First-principles data

When the reaction B-O + H2 → B-H + H-O of one molecule with one B-O bond in borosilicate glass (Si30B8O72 model, Si:B = 15:4) (one typical site, d(B–O) = 1.37 Å, ∠B–O–Si = 118°, attacked B coordination 3 O, leaving O coordination 1 B + 1 Si) is calculated with rev-vdW-DF2 on r2SCAN+rVV10 geometries (remark: the same calculation in r2SCAN+rVV10 missed its lab check on reaction energies; the glass is a bond-switching model; the attacked bond doesn't fully break), the ΔE_r with respect to the isolated gas molecule and the empty glass host (exothermic if < 0) is 0.97 eV.
When the band of the bend of OH bonded to Si (mixed with the Si-O stretch of OH bonded to Si; the lower in wavenumber of 2 such; one mode per cell) at the reacting site before the step O-HfCl3* + iPrOH → O-HfCl2(OiPr)* + HCl (earlier: HfCl4 binds at O-H and loses Cl as HCl) on α-cristobalite SiO2(101) with 4.9 single silanols per nm² (1.6 nm² cell) is calculated with GGA-PBEsol (remark: not checked against measurements; rough, from few k-points), the infrared intensity per cell, sum of the two in-plane polarizations is 11 km/mol.
We ran r²SCAN on beryllium replacing indium next to silicon replacing indium in zinc-blende InP (charge 0, Cs symmetry, local vibrational mode: the 8th highest of 12 found about its light atoms, in a phonon gap) (remark: further local modes may be missing; the cell may be too small) and found that its kinetic energy fraction of the mode localized on the smaller contributor of the 2 P neighbors at 2.24 Å from the defect Be is 0.03, its kinetic energy fraction of the mode localized on the larger contributor of the 2 P neighbors at 2.32 Å from the defect Si is 0.02 and its kinetic energy fraction of the mode localized on the smaller contributor of the 2 P neighbors at 2.32 Å from the defect Si is 0.02.
When the reaction O-H* + Sn(OMe)4 → O-Sn(OMe)3* + MeOH (first ligand exchange) on hydroxylated α-Al2O3(0001), with 15.3 bridging OH per nm² (1.37 nm² cell) is calculated with r2SCAN+rVV10, the ε_HOMO of the starting slab relative to the vacuum level is -5.57 eV, the vacuum-referenced LUMO level of the slab prior to the reaction is -0.60 eV and the transition-state shift in the cell's outward dipole with respect to the surface before the reaction step is -0.20 e Å.